[optB88-vdW//rev-vdW-DF2] Al(CH3) overlayer on RuAl(110) with both Al and Ru exposed, supercell area of 1.01 nm² (remark: not checked against measurements): E_f per adsorbate at 1.0 nm⁻² (average, referenced to Al(s), CH4(g) and H2(g)) = -1.03 eV, E_f per adsorbate at 6.9 nm⁻² (average, referenced to Al(s), CH4(g) and H2(g)) = -1.34 eV, E_f per adsorbate at 7.9 nm⁻² (average, referenced to Al(s), CH4(g) and H2(g)) = -1.36 eV, E_f per adsorbate at 8.9 nm⁻² (average, referenced to Al(s), CH4(g) and H2(g)) = -1.11 eV, E_f per adsorbate at 9.9 nm⁻² (average, referenced to Al(s), CH4(g) and H2(g)) = -0.92 eV